DFT results

* K2Na2SiCN4 (Cm): r²SCAN (remark: doubtful: the cell and its end members may not have kept one structure) formation energy referenced to the C2/m phases of K<sub>4</sub>SiCN<sub>4</sub> and Na<sub>4</sub>SiCN<sub>4</sub> 48.75 meV/atom